Computed values

1. V9Mo2 (C2/m), Zr substituting for V (site 3 of 5), 11.1% Zr: WC density of states within about 0.4 eV of the Fermi energy 1.353 states/eV per atom
2. V4W3Mn (P4/mmm), neutral vanadium antisite on the Mn site, 32-atom cell: r2SCAN meta-GGA density of states within about 0.4 eV of the Fermi energy 0.769 states/eV per atom
3. B6C (R-3m), Ga substituting for C, 12.5% Ga: DFT (PBEsol) density of states within about 0.4 eV of the Fermi energy 0.079 states/eV per atom
4. Hf2WCr3 (R-3m), Zr-on-Hf substitution (ZrHf), 6.25% Zr: DFT (PBEsol) density of states within about 0.4 eV of the Fermi energy 0.681 states/eV per atom
5. Pd6CuIn (P4/mmm): HSE06 hybrid DFT density of states within about 0.4 eV of the Fermi energy 0.593 states/eV per atom
6. Cu14ZnIn (P4/mmm), neutral H at an interstitial site (H_i), 32-atom cell: GAM density of states within about 0.4 eV of the Fermi energy 0.269 states/eV per atom
7. ordered PdIn0.5Ga0.5 (P4/mmm), Sn-on-In substitution (SnIn), 1 in 8: v2-sregTM density of states within about 0.4 eV of the Fermi energy 0.331 states/eV per atom
8. ordered Zr0.8Ti0.2N (R-3m), Hf-on-Zr substitution (HfZr) (site 2 of 2), 25% Hf: vdW-DF density of states within about 0.4 eV of the Fermi energy 0.356 states/eV per atom
9. Pt2Al (Fm-3m), Pd substituting for Pt, 1 in 16: r2SCAN meta-GGA density of states within about 0.4 eV of the Fermi energy 0.278 states/eV per atom
10. MAX-phase Ti2GaN, Sn-on-Ti substitution (SnTi), 1 in 16: DFT (PBEsol) density of states within about 0.4 eV of the Fermi energy 0.437 states/eV per atom
11. Hf2Ta2V3C7 (R3m), Ti-on-vanadium substitution (Ti_V) (site 3 of 3), 16.7% Ti: DFT (PBEsol) density of states within about 0.4 eV of the Fermi energy 0.351 states/eV per atom
12. Ti2AlC MAX phase (P63/mmc), W substituting for Al, 1 in 8: DFT (PBEsol) density of states within about 0.4 eV of the Fermi energy 0.562 states/eV per atom
13. ordered Zr0.75Ti0.25Te2 (C2/m), neutral F at an interstitial site (F_i), 24-atom cell: HSE06+D3(BJ) density of states within about 0.4 eV of the Fermi energy 0.190 states/eV per atom
14. HfTi2C2N (I4mm): r2SCAN+SOC density of states within about 0.4 eV of the Fermi energy 0.246 states/eV per atom
15. Ta2TiW3Mo10 (Pmmm): r2SCAN meta-GGA density of states within about 0.4 eV of the Fermi energy 0.470 states/eV per atom
16. IrB (P63/mmc): vdW-DF2 density of states within about 0.4 eV of the Fermi energy 0.150 states/eV per atom
17. ScZrGa4 (F-43m): MS1 density of states within about 0.4 eV of the Fermi energy 0.396 states/eV per atom
18. Mn3Co4Si (I4/mmm), Ni-on-Mn substitution (NiMn) (site 1 of 2), 1 in 12: DFT (PBEsol) density of states within about 0.4 eV of the Fermi energy 0.671 states/eV per atom, spin polarization ratio near the Fermi energy 53.40 %, total spin moment per cell 50.08 μB, max. atomic spin moment m_s 2.833 μB
19. CaPtSiGe2 (I4mm), Cd-on-Ca substitution (CdCa), 1 in 5: DFT (PBEsol) density of states within about 0.4 eV of the Fermi energy 0.327 states/eV per atom
20. Sn2Si5 (P1), Ge-on-Si substitution (GeSi) (site 7 of 10), 1 in 20: HSE06 hybrid DFT density of states within about 0.4 eV of the Fermi energy 0.041 states/eV per atom
21. ε-tantalum nitride (P-62m): PBEsol+SOC density of states within about 0.4 eV of the Fermi energy 0.124 states/eV per atom
22. Hf7TiC2N2 (Pmm2): HSE06 hybrid DFT density of states within about 0.4 eV of the Fermi energy 0.360 states/eV per atom
23. Rh2ZnPdBi8 (I4/mmm): DFT (PBEsol) (remark: doubtful) density of states within about 0.4 eV of the Fermi energy 0.361 states/eV per atom, mixing enthalpy with respect to P4/mmm RhPdBi4 and P4/mmm RhZnBi4 -13.96 meV per atom
24. Nb2Pt9Au (P4/mmm): r2SCAN meta-GGA density of states within about 0.4 eV of the Fermi energy 0.474 states/eV per atom
25. ScSnTe (P4/nmm), Ti-on-Sc substitution (TiSc), 1 in 8: mBEEF density of states within about 0.4 eV of the Fermi energy 0.433 states/eV per atom
26. In5GaN4As2 (P1), Ge-on-As substitution (GeAs) (next to 1 Ga and 3 In), 1 in 4: DFT (PBEsol) density of states within about 0.4 eV of the Fermi energy 0.090 states/eV per atom
27. Pt6AuGa (P4/mmm): DFT (PBEsol) density of states within about 0.4 eV of the Fermi energy 0.861 states/eV per atom
28. Ti12AgZn3 (P4/mmm), Sn substituting for Zn (site 2 of 2), 1 in 6: HSE06 hybrid DFT density of states within about 0.4 eV of the Fermi energy 0.874 states/eV per atom
29. Zr3In (I4/mmm): HSE06 hybrid DFT density of states within about 0.4 eV of the Fermi energy 0.701 states/eV per atom
30. Hf3Ti4N7 (R-3m): vdW-DF-cx density of states within about 0.4 eV of the Fermi energy 0.371 states/eV per atom
31. La2Zn2In3 (P2_1/m), neutral vacant La site (VLa) (12-fold site), 28-atom cell: r2SCAN+SOC density of states within about 0.4 eV of the Fermi energy 0.553 states/eV per atom
32. Nb3WMn8 (P3m1): r2SCAN+rVV10 density of states within about 0.4 eV of the Fermi energy 1.341 states/eV per atom